[PET-OMat-S (machine-learned potential)] tetragonal LaPdGaN (P4/nmm): Voigt–Reuss–Hill shear modulus = 45.27 GPa, aggregate Young's modulus Y (VRH) = 118.8 GPa, elastic stiffness c11 = 136.4 GPa, elastic stiffness c12 = 83.12 GPa, elastic stiffness c13 = 83.51 GPa, elastic stiffness c33 = 188.3 GPa
[PET-OMat-S (machine-learned potential)] rhombohedral V3Mo3RhGa (R-3), 2 + 2 superlattice: Voigt–Reuss–Hill shear modulus = 84.78 GPa, aggregate Young's modulus Y (VRH) = 223.3 GPa, Poisson's ratio (Hill) = 0.317, longitudinal acoustic velocity (polycrystalline average) = 6.004 km s⁻¹, v_t (polycrystal) = 3.109 km s⁻¹, Debye temperature from elastic constants = 424.8 K
[PET-OMAD-S (machine-learned potential)] rhombohedral W2Pd4CdAu (R-3m), 1 + 1 superlattice: Voigt–Reuss–Hill shear modulus = 48.86 GPa, aggregate Young's modulus Y (VRH) = 135.1 GPa, elastic stiffness c11 = 271.0 GPa, elastic stiffness c12 = 191.4 GPa, elastic stiffness c13 = 123.2 GPa, elastic stiffness c33 = 306.2 GPa
[PET-OMAD-S (machine-learned potential)] monoclinic Sb2As5P5 (Pm), 1 + 1 superlattice: Voigt–Reuss–Hill shear modulus = 27.09 GPa, aggregate Young's modulus Y (VRH) = 65.80 GPa, Poisson's ratio (Hill) = 0.214, longitudinal acoustic velocity (polycrystalline average) = 3.811 km s⁻¹, v_t (polycrystal) = 2.298 km s⁻¹, Debye temperature from elastic constants = 274.9 K
[PET-OMAD-S (machine-learned potential)] RhLi2Ga (P21/m): Voigt–Reuss–Hill shear modulus = 29.79 GPa, aggregate Young's modulus Y (VRH) = 78.05 GPa, highest Γ-point phonon frequency of the simulation cell = 465.6 cm^-1, Poisson's ratio (Hill) = 0.310, longitudinal acoustic velocity (polycrystalline average) = 4.343 km s⁻¹, v_t (polycrystal) = 2.279 km s⁻¹
[SevenNet-0 (machine-learned potential)] TiRhCu (Cmcm) (remark: doubtful: it relaxed to a cell whose proportions differ from the given one's by over 8%): Voigt–Reuss–Hill shear modulus = 26.13 GPa, aggregate Young's modulus Y (VRH) = 74.53 GPa, highest Γ-point phonon frequency of the simulation cell = 224.1 cm^-1, Poisson's ratio (Hill) = 0.426, longitudinal acoustic velocity (polycrystalline average) = 4.890 km s⁻¹, v_t (polycrystal) = 1.755 km s⁻¹
[PET-OMAD-S (machine-learned potential)] Sr3Pb3N2Bi2 (P-3m1), 2 + 2 superlattice: Voigt–Reuss–Hill shear modulus = 15.79 GPa, aggregate Young's modulus Y (VRH) = 41.39 GPa, Poisson's ratio (Hill) = 0.311
[PET-OMat-S (machine-learned potential)] rhombohedral Mg4RhNi2Ag (R-3m): Voigt–Reuss–Hill shear modulus = 21.55 GPa, aggregate Young's modulus Y (VRH) = 59.75 GPa, elastic stiffness c11 = 151.6 GPa, elastic stiffness c12 = 66.02 GPa, elastic stiffness c13 = 47.04 GPa, elastic stiffness c33 = 162.5 GPa
[PET-OMat-S (machine-learned potential)] tetragonal ordered Cs0.5Na0.5ZnAs (P4mm): Voigt–Reuss–Hill shear modulus = 11.96 GPa, aggregate Young's modulus Y (VRH) = 30.66 GPa, elastic stiffness c11 = 62.69 GPa, elastic stiffness c12 = 14.62 GPa, elastic stiffness c13 = 10.37 GPa, elastic stiffness c33 = 29.22 GPa
[PET-MAD-S 1.6 (machine-learned potential)] hexagonal Mo2AlN (P-6m2): Voigt–Reuss–Hill shear modulus = 137.8 GPa, aggregate Young's modulus Y (VRH) = 335.4 GPa, elastic stiffness c11 = 346.6 GPa, elastic stiffness c12 = 106.9 GPa, elastic stiffness c13 = 94.72 GPa, elastic stiffness c33 = 514.2 GPa
[PET-OMat-S (machine-learned potential)] orthorhombic Ta4CoNi (Cmme), 1 + 1 superlattice: Voigt–Reuss–Hill shear modulus = 68.00 GPa, aggregate Young's modulus Y (VRH) = 184.0 GPa, Poisson's ratio (Hill) = 0.353, longitudinal acoustic velocity (polycrystalline average) = 4.471 km s⁻¹, v_t (polycrystal) = 2.133 km s⁻¹, Debye temperature from elastic constants = 286.0 K
[PET-OMAD-S (machine-learned potential)] monoclinic ordered ReAl0.5Ga0.5Si (P21/m), 2 + 2 superlattice: Voigt–Reuss–Hill shear modulus = 145.1 GPa, aggregate Young's modulus Y (VRH) = 351.3 GPa, Poisson's ratio (Hill) = 0.210, longitudinal acoustic velocity (polycrystalline average) = 6.058 km s⁻¹, v_t (polycrystal) = 3.669 km s⁻¹, Debye temperature from elastic constants = 507.2 K
[PET-MAD-S 1.6 (machine-learned potential)] tetragonal LaZnSi (I41md): Voigt–Reuss–Hill shear modulus = 34.89 GPa, aggregate Young's modulus Y (VRH) = 87.69 GPa, elastic stiffness c11 = 104.3 GPa, elastic stiffness c12 = 39.75 GPa, elastic stiffness c13 = 33.17 GPa, elastic stiffness c33 = 120.2 GPa
[PET-OMAD-S (machine-learned potential)] TiNbPd4Al2 (P-6m2), 1 + 1 superlattice: Voigt–Reuss–Hill shear modulus = 56.87 GPa, aggregate Young's modulus Y (VRH) = 153.0 GPa, highest Γ-point phonon frequency of the simulation cell = 341.5 cm^-1, Poisson's ratio (Hill) = 0.345, longitudinal acoustic velocity (polycrystalline average) = 5.413 km s⁻¹, v_t (polycrystal) = 2.633 km s⁻¹
[EAM (force field)] Pt2Cu3Ag3 (R-3m), 1 + 1 superlattice: Voigt–Reuss–Hill shear modulus = 50.12 GPa, aggregate Young's modulus Y (VRH) = 134.3 GPa, Poisson's ratio (Hill) = 0.340, longitudinal acoustic velocity (polycrystalline average) = 3.980 km s⁻¹, v_t (polycrystal) = 1.959 km s⁻¹, Debye temperature from elastic constants = 269.3 K
[MACE-MPA-0 (machine-learned potential)] trigonal Ga2B2P3Sb (P3m1): Voigt–Reuss–Hill shear modulus = 10.50 GPa, aggregate Young's modulus Y (VRH) = 28.51 GPa, elastic stiffness c11 = 106.9 GPa, elastic stiffness c12 = 44.49 GPa, elastic stiffness c13 = 5.52 GPa, elastic stiffness c33 = 35.18 GPa